Compound  Symmetry  System  Functional  Remark  Integrated p spin density inside the atomic PAW sphere [electrons]
monoclinic HfO2  P21/c  Pb on Hf's site, charge -1, spin 1/2, about C1 symmetry, nucleus: O with 3 Hf at 2.12 to 2.19 Å and 1 Pb at 2.30 Å, 2.3 Å from the atom with the most spin  HSE06 hybrid DFT  this charge is never the stable one  0.084